Simulation summary

[RPBE on r²SCAN geometries] NbSi2 (P6_222, #180), Rh at the Nb position (RhNb), chemical-potential range limited by precipitation of the pure elements or by vacancies forming spontaneously, without other compounds as competing phases (remark: not checked against measurements): solution energy of Rh under Nb-rich conditions, relative to bulk Rh = 0.92 eV, solution energy of Rh under Si-rich conditions, relative to bulk Rh = -0.66 eV
[DFT (r2SCAN)] a-GaZnO (Ga:Zn = 5:1), Zn atom (bonded to 3 O at 1.88 to 2.00 Å), pristine, quenched model 6 (remark: such values missed their lab check; a learned potential made the glass): C_Q (e²qQ/h) of ⁶⁷Zn = 36.9 MHz, electric field gradient asymmetry parameter = 0.66
[RPBE on r²SCAN geometries] TiSi (Pnma, #62), Zn at the Ti position (ZnTi), chemical-potential range limited by precipitation of the pure elements or by vacancies forming spontaneously, without other compounds as competing phases (remark: not checked against measurements): solution energy of Zn under Ti-rich conditions, relative to bulk Zn = 3.06 eV, solution energy of Zn under Si-rich conditions, relative to bulk Zn = 1.58 eV
[HSE06 ΔSCF on r²SCAN geometries] CaF2 (Fm-3m, #225), Y at the Ca position complexed with a missing F atom (YCa–VF), charge 0, atom: F with 1 Y at 2.32 Å and 3 Ca at 2.40 to 2.41 Å, 2.3 Å from the defect (remark: such values missed their lab check, which had only other elements): F 1s BE shift vs. pristine crystal = 0.23 eV
[DD-PBE0 on HSE06 geometries] monoclinic HfO2 (P2_1/c, #14), S at the O position complexed with Sn at the Hf position (SO–SnHf), charge +1, spin 1/2, on the O site with 3 Hf at a mean 2.08 Å, about C1 symmetry, nucleus: Sn with 5 O at 2.01 to 2.22 Å and 1 S at 2.33 Å, part of the defect, 2.33 Å from the atom with the most spin (remark: this charge is never the stable one; the isotropic part lacks core polarization): Fermi contact term of the ¹¹⁹Sn hyperfine interaction = 17.8 MHz, axial component b of the tin-119 hyperfine tensor (A∥ = A_iso + 2b) = -11.0 MHz
[rev-vdW-DF2] reaction Ru(CH2CHCHCH2)(PhEt)* → Ru(PhEt)* + CH2CHCHCH2* on Ru(0001) precovered with 5.0 O per nm², 1.59 nm² cell, PhEt: ethylbenzene (remark: the barrier may be far too high, as the path may not begin at the reactant's lowest pose; DFT didn't follow the whole path): Ru-C bond length in the transition state (breaking bond) = 3.28 Å, ν‡ (magnitude of the imaginary frequency, fixed slab) = 37 cm⁻¹, Q_ads^TS (Bader, net) = -0.12 e, zero-point energy correction to the forward activation energy = -0.02 eV
[r²SCAN+rVV10] MgSiO3 (amorphous), one triplet O2 molecule, at one cell's bottleneck, in a ring of 3 Mg, 2 Si and 5 O atoms, centred 1.54 Å from the nearest atom of the undisturbed glass, closest contact O to Mg 1.97 Å, at the transition state (remark: a learned potential made the glass; bonds of the glass change; the search can miss sites where the gas takes an electron or reacts; the gas is partly an ion, which semilocal DFT favours; a lower path may be missing): harmonic vibrational frequency of the guest's highest mode with the glass atoms frozen = 1350 cm⁻¹, 2nd highest harmonic frequency of the guest (host atoms fixed) = 480 cm⁻¹, 3rd highest harmonic frequency from the guest-only partial Hessian = 430 cm⁻¹, 4th highest harmonic normal-mode frequency of the gas species with the glass network fixed = 270 cm⁻¹, 5th highest harmonic normal-mode frequency of the gas species with the glass network fixed = 240 cm⁻¹
[TASK] missing silicon atom with added H near the interface of amorphous SiO2 on amorphous InGaZnO4, d_int = 1.8 Å (in a-SiO2, from interface #1) (remark: one site in one model; the passivant doesn't stay bonded at the defect; the defect moves or rebonds away from this site; includes a wider rearrangement of the stack; an unsure charge correction; the same calculation in HSE06 missed its lab check): (-1/-3) charge transition level above the VBM of amorphous InGaZnO4 = 1.16 eV
[LDA on r²SCAN+rVV10 geometries] slab model of the orthorhombic Pca21 ZrO2 (011) surface (free-standing, 8 cation layers), polar axis ∥ c, 3 O removed and 3 NH put in instead at each surface of a 38 Å² cell (remark: not checked against measurements; includes the effect of the field from its faces' net charge; the bare film is only metastable): reaction energy relative to the bare film per O replaced by NH, with NH3 consumed and H2O released (negative if favorable) = 0.924 eV
[hybrid DFT (HSE06)] Si, Pt substitutional complexed with a Sn substitutional (PtSi–SnSi), charge +1, spin 1/2, about Cs symmetry, nucleus: Si with 4 Si at 2.35 to 2.36 Å, 3.77 Å from the atom with the most spin (remark: the isotropic part lacks core polarization): isotropic part of the ²⁹Si hyperfine tensor = -10.3 MHz, anisotropic ²⁹Si hyperfine constant b (A∥ = a + 2b) = -2.84 MHz
[HSE06-D3(BJ)//r²SCAN+rVV10] H-terminated 4H-SiC(11-20), neutral N atom on Si's site, in-plane supercell area 1.07 nm² (remark: r2SCAN+rVV10 missed its lab check; the dopant has lost some of that site's bonds): segregation energy from the fifth atomic layer to the top atomic layer, with that site's H gone to the gas as ½ H2 (negative if favourable) = -3.22 eV
[r²SCAN+rVV10//rev-vdW-DF2] reaction SiH3CH3* → CH3* + SiH3* on Si-terminated CoSi2(111) precovered with 0.7 iPr-dad per nm², 1.49 nm² cell, iPr-dad: 1,4-diisopropyl-1,4-diazabutadiene (remark: not checked against measurements): ΔE_rxn (species adsorbed separately) = -1.00 eV
[hybrid DFT (HSE06)] rutile TiO2 (P4_2/mnm, #136), Os at the Ti position (OsTi), charge +3, spin 1/2, about D2h symmetry, nucleus: O with 3 Ti at 1.91 to 1.97 Å, 5.45 Å from the atom with the most spin, mean of 4 alike: smallest-magnitude principal value of the ¹⁷O hyperfine tensor = -1.76 MHz, intermediate-magnitude principal value of the ¹⁷O hyperfine tensor = -1.78 MHz, ¹⁷O principal hyperfine coupling constant (largest in magnitude) = -2.20 MHz, core contribution to the ¹⁷O Fermi contact term = 0.00 MHz
[harmonic transition-state theory on rev-vdW-DF2] HCOOH* dissociating to HCO* + OH* on Rh(111) carrying 1.9 preadsorbed (Cp) per square nanometre, slab cell with a surface area of 1.57 nm² (remark: this method missed its lab check on clean surfaces' barriers; any barrier to entering the layer is left out): log10 of the reactive sticking coefficient at 300 °C, neglecting site blocking by the layer = -1.4
[RPBE on r²SCAN+rVV10 geometries] isolated Cs atom on free-standing monolayer h-BN with a four-atom hole (one N and its 3 neighbours) passivated by one H on each of its 6 rim atoms (remark: the same calculation in r2SCAN+rVV10 missed its lab check): E_ads at the most favorable site, referenced to the isolated atom, positive for binding = -0.06 eV, energy at the top of the pass-through barrier, relative to the atom far from the sheet = 2.79 eV, energy change from an adatom on the pristine sheet to the most stable site = -0.04 eV, saddle-point energy for permeation through the sheet, relative to an adatom on the pristine sheet = 2.69 eV
[r²SCAN+rVV10] regular Si-O bond near the interface of SiO2 on relaxed Si0.25Ge0.75(001), 0.4 Å into the Si0.25Ge0.75 from interface 1, total charge 0, reaction: Si-O + H2 → Si-H + H-O (remark: one path at one site in one model; the products have a lower arrangement; not checked against measurements): activation energy of the reverse reaction = 0.85 eV, energy change of the reaction (products minus reactants) = 1.36 eV
[r²SCAN ΔSCF] a-InZnO (In:Zn = 1:5), Zn atom (neighbours O at 1.94, 1.95 and 1.99 Å; H at 1.63 Å; nearest metal Zn at 3.00 Å; 1.64 Å from the defect) at an O vacancy holding two H (charge 0; as two H on metals; the missing O was bonded to 4 Zn; nearest metals Zn at 1.9 Å, Zn at 1.9 Å, Zn at 2.3 Å, Zn at 2.4 Å and Zn at 3.1 Å) (remark: not checked against measurements; a learned potential made the glass): Zn 2p XPS binding energy shift vs. the mean over Zn atoms in the defect-free film = -0.22 eV
[rev-vdW-DF2//r²SCAN+rVV10] BaF2(111), reaction Ba* + F* + HCl(g) → BaCl* + HF(g) at a top Ba atom (originally bonded to 7 F), 1.48 nm² slab cell (remark: not checked against measurements): ΔE_rxn for the ligand-uptake step = -0.22 eV
[DFT (PBEsol)] Pca2₁ Hf0.5Zr0.5O2 with La on 3.12% and P on 3.12% of the cation sites, 0 GPa, Hf15Zr15LaPO64 quasirandom supercell, single configuration, single domain, 1-axis on the long axis, 3-axis on the polarization vector as defined from cubic fluorite (remark: not checked against measurements): piezoelectric coefficient d33 = -1.7 pm/V, piezoelectric coefficient d31 = -3.4 pm/V, piezoelectric coefficient d32 = -2.1 pm/V, piezoelectric coefficient d15 = -1.9 pm/V, piezoelectric coefficient d24 = 9.4 pm/V, effective thin-film piezoelectric constant d33,f, clamped in plane, along c = -3.64 pm/V
[RPBE ΔSCF on r²SCAN+rVV10 geometries] bare θ-TaN(0001), ending in Ta, O atom (bonded to 3 Ta of the surface; one of 4 alike) of reacted RuO4 (split into Ru (on Ta) and 4 × O (on Ta)), coverage 1.12 per nm² (remark: its lab check passed, but had no case like this; the surface is metastable, as it has a lower form; other products may be lower): O 1s core-level binding energy relative to EF (calibrated against one experimental peak) = 530.53 eV
[r²SCAN molecular dynamics] germanium (100) (clean p(2×2) asymmetric-dimer starting surface, HBr uptake 0.8 nm⁻²), recoil ejection of Br from the surface, 1.28 nm² slab at 0 K, outermost Br with 1 bond to substrate Ge, launched at 3.839 eV along the outward normal, single run: local moment μ_Br (within atomic spheres, t = 18.39 fs) = 0.00 μB, local moment μ_Br (within atomic spheres, t = 38.19 fs) = 0.00 μB, local moment μ_Br (within atomic spheres, t = 60.19 fs) = 0.00 μB, local moment μ_Br (within atomic spheres, t = 90.99 fs) = 0.00 μB, local moment μ_Br (within atomic spheres, t = 126.19 fs) = 0.37 μB
[B3LYP-D4/C-PCM] the second intermediate in the aqueous cleavage of the Si-C bond of SiF3-CH=CH2 (a cluster model of a low-k film, as made or after a plasma) by F⁻, 3 further explicit waters, etchant at 1 mol/L, associative path; at this point: adduct: Si–C(leaving group) distance = 1.894 Å, silicon–oxygen distance in the new bond = 2.015 Å, angle between the newly formed bond and the leaving-group bond = 179 °
[optB88-vdW//rev-vdW-DF2] H adatom on the mixed Co/Si-terminated CoSi(100) surface with 1.9 Cp per nm² preadsorbed, slab cell with a surface area of 1.56 nm² (remark: the same calculation in rev-vdW-DF2 missed its lab check on clean surfaces; the clean surface's cell may differ in width): change in adsorbate binding energy from the clean surface (positive = weakened, negative = strengthened) = -0.06 eV
[PBEsol ΔSCF on r²SCAN+rVV10 geometries] hydroxylated bixbyite Y2O3(111), with 3.1 bridging OH per nm², surface Y atom (bonded to 6 O, and to Cl of the adsorbate; 1.4 Å below the adsorbate-free surface's top heavy atom) beside the adsorbed product of the step O-H* + TiCl4 → O-TiCl3* + HCl, coverage 0.52 per nm² (remark: its lab check passed, but had no case like this; the product may have lower forms; less sure for a transition metal in a compound): XPS chemical shift of Y 3d5/2 from the substrate component = 0.58 eV
[DFT (r2SCAN)] a-Ga2O3, O atom (bonded to 3 Ga; 3.20 Å from the defect) at an O vacancy holding two H (charge +2; as one H on metal and a hydroxyl; the missing O was bonded to 3 Ga; nearest metals Ga at 1.8 Å, Ga at 1.8 Å, Ga at 2.3 Å, Ga at 2.9 Å and Ga at 3.3 Å) (remark: not checked against measurements; a learned potential made the glass; without the cell's charged background, about 0.2 eV higher per unit of positive charge; with the core hole its sign may differ): initial-state O 1s core-level binding energy shift relative to the O average in the defect-free film = -0.35 eV, initial-state O 1s core-level shift (CLS) from the same atom's binding energy in the pristine structure = 0.26 eV
[hybrid DFT (HSE06)] GaN, In at the Ga position complexed with a missing Ga atom (InGa–VGa), charge -1, spin 1, about Cs symmetry, nucleus: Ga with 4 N at 1.92 to 1.96 Å, 1.92 Å from the atom with the most spin, mean of 2 alike (remark: the isotropic part lacks core polarization): gallium-69 contact hyperfine constant = -51.1 MHz, ⁶⁹Ga anisotropic hyperfine parameter b (A∥ = a + 2b) = 0.45 MHz
[DFT (r2SCAN)] non-crystalline In–Ga–Zn oxide with [In]:[Ga]:[Zn] = 2:1:3, O atom (bonded to 3 In and 1 Zn; 3.56 Å from the defect) at an O vacancy (charge 0; the missing O was bonded to 3 In and 1 Zn; nearest metals In at 1.9 Å, Zn at 2.3 Å, In at 2.4 Å, In at 2.5 Å and Zn at 2.8 Å) (remark: such values missed their lab check; a learned potential made the glass; it may ionize in a larger cell): ¹⁷O NMR quadrupolar coupling parameter C_Q = 2.47 MHz, electric field gradient asymmetry parameter = 0.68
[DFT (r2SCAN)] non-crystalline In–Ga–Zn oxide with [In]:[Ga]:[Zn] = 1:2:1, O atom (bonded to 2 Ga and 2 Zn; 3.98 Å from the defect) at an O vacancy holding one H (charge -1; as H on metal; the missing O was bonded to 1 In, 1 Ga and 1 Zn; nearest metals Ga at 1.8 Å, Zn at 2.1 Å, In at 2.6 Å, Zn at 3.0 Å and Ga at 3.2 Å) (remark: such values missed their lab check; a learned potential made the glass; it may ionize in a larger cell; metals trap two of the electrons, and in HSE06 such forms are almost never as stable as charge +1): ¹⁷O NMR quadrupolar coupling parameter C_Q = -1.77 MHz, electric field gradient asymmetry parameter = 0.47
[rev-vdW-DF2] the reaction Ir(CH2CHCH2)3* + O* → Ir(CH2CHCH2)2(CH2CCH2)* + OH* on Ir(111) precovered with 7.4 O per nm², 1.61 nm² cell (remark: this method missed its lab check on clean surfaces' barriers; the barrier may be too low, as DFT didn't follow the whole path; it binds differently on the clean surface; the clean surface's cell may differ in width): transition-state energy relative to that on the clean surface, both referenced to the gas phase = 0.21 eV
[DFT (PBEsol)] Cu (Fm-3m, #225), atomic iodine adsorbed on the (100) surface, unreconstructed vicinal (9 -1 1) surface, steps along [011], terrace width 11.4 Å, one I atom per 7.6 Å of step length (remark: the same calculation in r2SCAN+rVV10 missed its lab check; the binding is too near zero to tell its sign): energetic preference for the best step site over the best terrace site (positive for accumulation at steps) = 0.04 eV, change in step formation energy per unit length when I moves from a terrace site to a step site = -6 meV/Å, log10 enrichment factor of the preferred step site over the preferred terrace site from dilute-limit Boltzmann statistics at 25 °C = 0.7, log10 enrichment factor of the preferred step site over the preferred terrace site from dilute-limit Boltzmann statistics at 200 °C = 0.5, log10 enrichment factor of the preferred step site over the preferred terrace site from dilute-limit Boltzmann statistics at 400 °C = 0.3
[LAK on r²SCAN geometries] non-crystalline In–Ga–Zn oxide with [In]:[Ga]:[Zn] = 2:1:2, Zn atom (bonded to 4 O; 3.88 Å from the defect) at interstitial H (charge -1; as a hydroxyl; nearest metals In at 2.6 Å, Zn at 2.6 Å, Zn at 2.6 Å, In at 2.7 Å and In at 2.8 Å) (remark: such values missed their lab check; a learned potential made the glass; it may ionize in a larger cell; metals trap two of the electrons, and in HSE06 such forms are almost never as stable as charge +1; the sign means little, as η is near 1): C_Q (e²qQ/h) of ⁶⁷Zn = -19.1 MHz
[r²SCAN+rVV10] Mg3CdTe4 (P-43m), Rh on Mg's site, an ordered alloy (remark: this charge state isn't settled): net atomic charge of Rh from Bader analysis, defect charge state +1 = 0.08 e